Si dangling bond (backed by two Si and one Ge) with added F near the interface of nitrided SiO2 on Si0.75Ge0.25(110) strained to Si, 1.0 Å deep in Si$_{0.75}$Ge$_{0.25}$, measured from interface 2 | HSE (remark: one site in one model; the site was built around H, so may be tight; a lower structure may be missing; not checked against measurements) | reaction energy ΔE of passivation by atom exchange with F$_2$ molecules, for a Fermi level in the middle of the Si$_{0.75}$Ge$_{0.25}$ band gap (ΔE < 0 if exothermic): -4.82 eV | HF-based passivation reaction energy with 1/2 H$_2$ by-product (negative if exothermic), Fermi energy at mid-gap of Si$_{0.75}$Ge$_{0.25}$: -1.92 eV
oxygen vacancy with an added fluorine atom near the interface of Al$_2$SiO$_5$ deposited on GaN(0001), 1.1 Å into amorphous Al$_2$SiO$_5$ from interface 2 (N face, (000$\bar{1}$), of GaN) | HISS (remark: one site in one model; a lower structure may be missing; not checked against measurements) | reaction energy ΔE of passivation by atom exchange with F$_2$ molecules, for a Fermi level in the middle of the GaN band gap (ΔE < 0 if exothermic): -4.81 eV | HF-based passivation reaction energy with 1/2 H$_2$ by-product (negative if exothermic), Fermi energy at mid-gap of GaN: -1.77 eV
arsenic dangling bond with two Ga neighbours and one Al neighbour plus an added F atom, near an Al$_2$O$_3$/GaAs(001) (As-terminated) interface, within GaAs at 1.0 Å from interface 2, formed by Al$_2$O$_3$ and the lower GaAs(001) surface terminated by arsenic | r²SCAN (remark: one site in one model; the site was built around H, so may be tight; a lower structure may be missing; the passivant doesn't stay bonded at the defect; includes a wider rearrangement of the stack; the defect moves or rebonds away from this site; not checked against measurements) | reaction energy ΔE of passivation by atom exchange with F$_2$ molecules, for a Fermi level in the middle of the GaAs band gap (ΔE < 0 if exothermic): -3.66 eV | HF-based passivation reaction energy with 1/2 H$_2$ by-product (negative if exothermic), Fermi energy at mid-gap of GaAs: -0.84 eV
an O vacancy with added 2 F near the interface of orthorhombic Hf0.5Zr0.5O2(100) on amorphous SiO2, 1.9 Å into the amorphous SiO2 from interface 1 | HISS (remark: one site in one model; not checked against measurements) | defect passivation reaction energy, F$_2$ molecule chemical-potential reference, exothermic negative, E$_F$ at midgap of orthorhombic Hf$_{0.5}$Zr$_{0.5}$O$_2$: -8.00 eV | passivation reaction energy (negative if exothermic) from 2 HF, releasing H2 (Fermi level at mid-gap of orthorhombic Hf0.5Zr0.5O2): -1.92 eV
threefold-coordinated Si defect (bonded to three Si) to which F is added, near the interface of HfSiO$_4$ on (001)-oriented Si, d = 0.6 Å into Si, interface 2: lower Si(001)/HfSiO$_4$ | HISS (remark: one site in one model; the site was built around H, so may be tight; a lower structure may be missing; not checked against measurements) | passivation energy E$_{pass}$ vs. molecular F$_2$ (E$_F$ = E$_v$ + E$_g$/2 of Si, exothermic if negative): -5.11 eV | reaction energy for passivation by HF with release of 1/2 H$_2$ (E$_F$ at Si mid-gap, negative = exothermic): -2.07 eV
near-interface O vacancy with incorporated F in the HfO$_2$/Si(001) stack, depth 2.7 Å into a-HfO$_2$ above interface 1, the upper Si(001) face | HSE (remark: one site in one model; a nearby site is lower; a lower state of another sort isn't counted; a lower structure may be missing; not checked against measurements) | passivation energy E$_{pass}$ vs. molecular F$_2$ (E$_F$ = E$_v$ + E$_g$/2 of Si, exothermic if negative): -4.90 eV | reaction energy for passivation by HF with release of 1/2 H$_2$ (E$_F$ at Si mid-gap, negative = exothermic): -1.99 eV
defect complex of N_O and F near the interface of amorphous SiO$_2$ on amorphous InGaZnO$_4$, at a depth of 6.5 Å in amorphous InGaZnO$_4$ from interface 1 | HSE (remark: one site in one model; includes a wider rearrangement of the stack; a lower state of another sort isn't counted; an unsure charge correction; not checked against measurements) | ΔE$_{pass}$ relative to F$_2$ molecules, E$_F$ at mid-gap of a-InGaZnO$_4$ (negative = exothermic): -2.03 eV | defect passivation energy using HF precursor, 1/2 H$_2$ released, mid-gap Fermi level of amorphous InGaZnO$_4$ (negative = energy released): 0.87 eV